| Formula | Symmetry | Case | Functional | Remark | Relative energy ΔE with respect to the most favorable terrace site [eV] |
|---|---|---|---|---|---|
| Al | No. 225 | H adatom on the (111) surface, unreconstructed (332) vicinal face with 13.1 Å terraces, close-packed B ledges (triangular microfacets) decorated with one hydrogen atom per 8.5 Å, each attached to 1 Al of the ledge's top edge | r2SCAN+rVV10 on rescaled PBEsol geometries | not checked against measurements | -0.23 |
| Cu | No. 225 | B adatom on the (100) surface, unreconstructed vicinal (9 -1 1), [011] step edges, 11.4 Å wide terraces, linear coverage of one B per 7.6 Å of step, step site with Cu neighbours 2 foot, 2 terrace, 1 edge | PBEsol | not checked against measurements | -0.04 |